First-principles data

- O3-NaCrO2 (R-3m), at 300 K: r2SCAN+U 50% thermal conductivity accumulation frequency at 100 nm grain size 181 cm^-1, 90% thermal conductivity accumulation frequency at 100 nm grain size 320 cm^-1
- V2O3 (C2/c): r2SCAN+U (remark: without LO-TO splitting) highest phonon wavenumber at q = 0 (without LO–TO splitting) 651 cm^-1
- mercury cadmium telluride Hg2CdTe3 (Cc, No. 9), electron transport: r2SCAN+SOC (remark: The undoped crystal's own electrons and holes change the coefficient by 10 μV/K or more up to 10¹⁸ per cm³ at 300 K, up to 10¹⁸ at 600 K and up to 10¹⁹ at 900 K, and the second set's often at heavier doping and lower temperature too. Those values hang on the gap, and on giving electrons and holes the same relaxation time. r2SCAN can close a real gap. HSE06 gives these bands a gap of 0.18 eV) Seebeck coefficient (1e+18 cm⁻³ doping, 600 K) -74 uV/K, Seebeck coefficient (1e+19 cm⁻³ doping, 600 K) -78 uV/K
- zircon-type ScAsO4, holes in the valence band: r2SCAN+SOC Seebeck coefficient (1e+18 cm⁻³ doping, 900 K) 859 uV/K, Seebeck coefficient (1e+19 cm⁻³ doping, 900 K) 660 uV/K, Seebeck coefficient (1e+20 cm⁻³ doping, 900 K) 463 uV/K, Seebeck coefficient (1e+21 cm⁻³ doping, 900 K) 269 uV/K
- Na5Tm4Si4O16F (I-4, No. 82), at T = 300 K: r²SCAN lattice thermal conductivity κL 2.0 W m⁻¹ K⁻¹, lattice thermal conductivity κl in the absence of isotopic disorder 2.0 W m⁻¹ K⁻¹, lattice thermal conductivity at a grain size of 100 nm 1.7 W m⁻¹ K⁻¹, lattice thermal diffusivity αL 0.74 mm²/s, isochoric volumetric heat capacity 2.63 MJ/(m³ K), anharmonic phonon line width in % of frequency (heat-capacity-weighted average) 3.5
- SrGe3Se4 (Pm, No. 6): r2SCAN+rVV10 and r2SCAN C11 55.0 GPa, C12 36.3 GPa, C13 20.4 GPa, C22 81.7 GPa, C23 16.6 GPa, C33 66.2 GPa
- potassium selenide K2Se2 (P-62m, No. 189), holes in the valence band: r2SCAN+SOC (remark: The undoped crystal's own electrons and holes change the coefficient by 10 μV/K or more up to 10¹⁹ per cm³ at 900 K, and the second set's often at heavier doping and lower temperature too. Those values, of which some even have their sign reversed, hang on the gap, and on giving electrons and holes the same relaxation time. r2SCAN usually makes a gap too narrow. HSE06 gives these bands a gap of 1.54 eV) Seebeck coefficient (1e+18 cm⁻³ doping, 900 K) -192 uV/K, Seebeck coefficient (1e+19 cm⁻³ doping, 900 K) 495 uV/K, Seebeck coefficient (1e+20 cm⁻³ doping, 900 K) 345 uV/K, Seebeck coefficient (1e+21 cm⁻³ doping, 900 K) 172 uV/K
- lead selenide Pb6Se5 (C2/m, No. 12): r2SCAN+rVV10 (remark: has imaginary modes) wavenumber of the most imaginary phonon mode -17 cm^-1
- sodium terbium oxide NaTbO2 (I41/amd, No. 141), electron transport: r2SCAN+SOC Seebeck coefficient (1e+18 cm⁻³ doping, 900 K) -603 uV/K, Seebeck coefficient (1e+19 cm⁻³ doping, 900 K) -407 uV/K, Seebeck coefficient (1e+20 cm⁻³ doping, 900 K) -222 uV/K, Seebeck coefficient (1e+21 cm⁻³ doping, 900 K) -85 uV/K
- defect chalcopyrite CoGa2S4: r2SCAN and PBEsol+U (remark: signs depend on the cell's orientation) piezoelectric charge constant (d14) 0.1 pC/N, piezoelectric charge constant (d15) 2.1 pC/N, piezoelectric charge constant (d31) 1.0 pC/N, piezoelectric charge constant (d36) -1.2 pC/N
- ScIn3S6 (R3), holes: r2SCAN+SOC Seebeck coefficient (1e+18 cm⁻³ doping, 300 K) 646 uV/K, Seebeck coefficient (1e+19 cm⁻³ doping, 300 K) 449 uV/K, Seebeck coefficient (1e+20 cm⁻³ doping, 300 K) 258 uV/K, Seebeck coefficient (1e+21 cm⁻³ doping, 300 K) 107 uV/K
- palladosilicide (Pd2Si), holes in the valence band: HSE06+SOC (PF/τ)_max (300 K) 1.4 ×10¹⁰ W/(m K² s), (PF/τ)_max (600 K) 5.3 ×10¹⁰ W/(m K² s), (PF/τ)_max (900 K) 11 ×10¹⁰ W/(m K² s)
- barium magnesium iridium oxide Ba2MgIrO6 (Fm-3m, No. 225): r²SCAN square root of the per-axis mean-square displacement (MSD) of Ba at 298 K 0.073 Å, square root of the per-axis mean-square displacement (MSD) of Mg at 298 K 0.073 Å, square root of the per-axis mean-square displacement (MSD) of Ir at 298 K 0.051 Å, square root of the per-axis mean-square displacement (MSD) of O at 298 K 0.081 Å
- calcium titanium oxide CaTi2O5 (Pmmn, No. 59), at T = 600 K: r²SCAN 50% thermal conductivity accumulation frequency at 100 nm grain size 123 cm^-1, 90% thermal conductivity accumulation frequency at 100 nm grain size 675 cm^-1
- teepleite (Na2[B(OH)4]Cl): r²SCAN largest phonon frequency in the Brillouin zone 3707 cm^-1, highest Γ-point LO phonon wavenumber 3707 cm^-1, DOS-weighted average phonon frequency ωav 844 cm^-1, ΘD from the first moment of the phonon DOS 1618 K, largest phonon DOS gap 2303 cm^-1, phonon zero-point energy EZP 156.9 meV/atom
- Rb2SiS3 (C2/m), holes: HSE06+SOC Seebeck coefficient (1e+18 cm⁻³ doping, 600 K) 755 uV/K, Seebeck coefficient (1e+19 cm⁻³ doping, 600 K) 556 uV/K, Seebeck coefficient (1e+20 cm⁻³ doping, 600 K) 359 uV/K, Seebeck coefficient (1e+21 cm⁻³ doping, 600 K) 169 uV/K
- barium iron fluoride BaFeF5 (P21/c, No. 14): r2SCAN+U Ba a-axis RMS displacement at 298 K 0.100 Å, square root of the b-axis mean-square displacement of Ba at 298 K 0.103 Å, rms thermal displacement of Ba atoms parallel to c at 298 K 0.093 Å, Fe a-axis RMS displacement at 298 K 0.086 Å, square root of the b-axis mean-square displacement of Fe at 298 K 0.098 Å, rms thermal displacement of Fe atoms parallel to c at 298 K 0.083 Å
- TiFeRhGa intermetallic (F-43m, No. 216), at T = 600 K: r²SCAN 3rd-order/2nd-order force ratio in percent for thermal displacements with classical statistics 17, percentage of the inverse lifetime of heat-carrying phonons due to four-phonon collisions 14, wave-like tunneling share of κL in percent 1
- Sc3AsS2 (Immm): r²SCAN nearest-neighbour Sc–S distance 2.64 Å, nearest-neighbour Sc–As distance 2.65 Å
- magnesium gallium oxide MgGa4O7 (C2/c, No. 15), at T = 300 K: r²SCAN 50% thermal conductivity accumulation frequency at 100 nm grain size 94 cm^-1, 90% thermal conductivity accumulation frequency at 100 nm grain size 253 cm^-1
- orthorhombic MnFeP (Pnma): PBEsol plasma frequency of the majority-spin carriers 1.7 eV, majority-spin DOS at EF 0.31 per eV per atom, EPC constant λ (majority spin) 0.28, λtr (majority spin) 0.30, Drude plasma energy ħω_p in the minority-spin channel 1.3 eV, electron-phonon mass enhancement parameter λ of minority-spin carriers 0.46
- lanthanum magnesium platinum oxide La2MgPtO6 (R-3, No. 148), at T = 300 K: r²SCAN frequency at 50% cumulative lattice thermal conductivity 90 cm^-1, frequency at 90% cumulative lattice thermal conductivity 481 cm^-1
- ZrRu3C (Pm-3m): r²SCAN largest phonon frequency in the Brillouin zone 727 cm^-1, DOS-weighted average phonon frequency ωav 260 cm^-1, ΘD from the first moment of the phonon DOS 499 K, largest phonon DOS gap 128 cm^-1, phonon zero-point energy EZP 48.4 meV/atom, specific heat at constant volume at 298 K 0.262 J/(g K)
- SiP (C2/m, No. 12): r2SCAN+rVV10 and r2SCAN electron Fröhlich coupling constant 0.113, stabilisation energy of the electron polaron 5.9 meV, e⁻ polaron eff. mass 0.47 mₑ, hole polaron coupling constant (Froehlich alpha) 0.164, h⁺ polaron binding energy 8.7 meV, averaged LO-phonon energy ELO 53 meV